Q: What does r2SCAN give for an extra Al atom in hydrogenated amorphous silicon nitride (SiN:H) with 20% H (charge +1, mean over cells' lowest sites) (remark: this method missed its lab check; the glass is a bond-switching model; the guest binds to a flaw of the glass in some cells)?
A: The minimum interatomic distance to Al is 1.68 Å.

Q: What does r2SCAN give for an extra Al atom in borophosphosilicate glass with three B and two P to 14 Si (charge 0, mean over cells' lowest sites) (remark: this method missed its lab check; the glass is a bond-switching model)?
A: The minimum interatomic distance to Al is 1.71 Å.

Q: What does r2SCAN give for one Al atom dissolved in the fluorosilicate dielectric (SiOF) with 7% F (charge +2, mean over cells' lowest sites) (remark: this method missed its lab check; the glass is a bond-switching model)?
A: The minimum interatomic distance to Al is 1.94 Å.

Q: What does r2SCAN give for an extra Al atom in amorphous La2Si2O7 (charge +1, mean over cells' lowest sites) (remark: this method missed its lab check; a learned potential made the glass)?
A: The minimum interatomic distance to Al is 1.81 Å.

Q: What does r2SCAN give for Al_Ga at the perfect basal screw dislocation in gallium nitride (GaN) (space group P63mc, no. 186) (Burgers vector 1/3⟨11-20⟩, line along ⟨11-20⟩, core structure: shuffle set, in the middle of a six-membered ring, one defect per 12.7 Å of line)?
A: The shortest interatomic distance from Al in the bulk crystal (charge state 0) is 1.89 Å, the net charge on the aluminum atom from Löwdin population analysis, for the bulk defect with total charge 0 is 1.11 e and the relaxation volume in the bulk, charge state 0 is -2.0 Å³.

Task: estimate the r2SCAN result for Al_i in Si-rich a-SiN:H with 13 at.% H (charge +3, mean over cells' lowest sites) (remark: this method missed its lab check; the glass is a bond-switching model).
Answer: minimum interatomic distance to Al 1.65 Å

Q: What does r2SCAN give for a single Al impurity atom in a borosilicate glass of composition four B to 15 Si (charge +3, mean over cells' lowest sites) (remark: this method missed its lab check; the glass is a bond-switching model)?
A: The minimum interatomic distance to Al is 1.85 Å.

Task: estimate the r2SCAN result for an extra Al atom in amorphous SiOₓ with x = 1.75 (charge +3, mean over cells' lowest sites) (remark: this method missed its lab check; the glass is a bond-switching model).
Answer: minimum interatomic distance to Al 1.85 Å

Task: estimate the r2SCAN result for an extra Al atom in amorphous SiBCN with 8% H (charge +3, mean over cells' lowest sites) (remark: this method missed its lab check; the glass is a bond-switching model; the guest binds to a flaw of the glass in some cells).
Answer: minimum interatomic distance to Al 1.82 Å

Q: What does r2SCAN give for Al substituting for Si at the interstitial-type Frank partial in Si (space group Fd-3m, no. 227) (Burgers vector 1/3⟨111⟩, line along ⟨110⟩, fault plane (111), core structure: 5/7 ring, with every atom fourfold, one defect per 15.4 Å of line)?
A: The distance between Al and its closest neighboring atom at the core, charge -1 is 2.44 Å, the Löwdin charge on Al at the dislocation core in charge state -1 is 0.06 e, the distance from the dislocation core center to the most stable site, q = -1 is 2.9 Å and the excess Voronoi volume of its most stable site in the clean dislocation core, for charge state -1 is 4.7 %.

Task: estimate the r2SCAN result for Si-site Al at an a-type TED in CSi (space group P63mc, no. 186) (4H polytype, Burgers vector 1/3⟨11-20⟩, line along [0001], glide plane (1-100), lowest core structure found, one defect per 10.1 Å of line).
Answer: distance between Al and its closest neighboring atom at the core, charge -1 1.97 Å, Löwdin charge on Al at the dislocation core in charge state -1 0.71 e, distance from the dislocation core center to the most stable site, q = -1 0.9 Å and excess Voronoi volume of its most stable site in the clean dislocation core, for charge state -1 36.3 %

Task: estimate the r2SCAN result for interstitial Al in amorphous ZrSiO4 (charge +3, mean over cells' lowest sites) (remark: this method missed its lab check; a learned potential made the glass).
Answer: minimum interatomic distance to Al 1.72 Å

Task: estimate the r2SCAN result for H-free amorphous silicon oxycarbide (9% C) with one extra Al atom (charge +1, mean over cells' lowest sites) (remark: this method missed its lab check; the glass is a bond-switching model).
Answer: minimum interatomic distance to Al 1.83 Å

Q: What does r2SCAN give for interstitial Al in amorphous Y2O3 (charge +1, mean over cells' lowest sites) (remark: this method missed its lab check; a learned potential made the glass; charge or spin leaves the guest in some cells)?
A: The minimum interatomic distance to Al is 1.77 Å.

Task: estimate the r2SCAN result for Al substituting for Ni at the (110) antiphase boundary in Ni-Al compound NiAl (space group Pm-3m, no. 221) (with a shift of 1/2[1-11], after sliding sideways from the ideal structure).
Answer: shortest interatomic distance from Al at the site adjacent to the fault plane (closest site) 2.469 Å, QTAIM charge of Al at a site remote from the fault 0.02 e, dNN(Al) far from the fault 2.591 Å and relaxation volume far from the fault 6.6 Å³

Task: estimate the PBEsol result for Al on W's site at the 1/2⟨111⟩ 71° mixed dislocation in W (space group Im-3m) (Burgers vector 1/2⟨111⟩, line along ⟨111⟩, glide plane (110), one defect per 8.2 Å of line).
Answer: nearest-neighbor distance of Al at the dislocation core 2.49 Å, q_Löwdin(Al) at the dislocation core -0.57 e, distance of the lowest-energy site from the dislocation core centre 1.3 Å and excess Voronoi volume of its most stable site in the clean dislocation core -3.1 %

Q: What does r2SCAN give for an extra Al atom in amorphous LaAlO3 (charge +1, mean over cells' lowest sites) (remark: this method missed its lab check; a learned potential made the glass)?
A: The minimum interatomic distance to Al is 1.75 Å.

Q: What does r2SCAN give for interstitial Al in amorphous CaMgSi2O6 (charge +3, mean over cells' lowest sites) (remark: this method missed its lab check; a learned potential made the glass)?
A: The minimum interatomic distance to Al is 1.77 Å.

Q: What does r2SCAN give for interstitial Al in low-density vitreous SiO2 (charge 0, mean over cells' lowest sites) (remark: this method missed its lab check; the glass is a bond-switching model)?
A: The minimum interatomic distance to Al is 1.69 Å.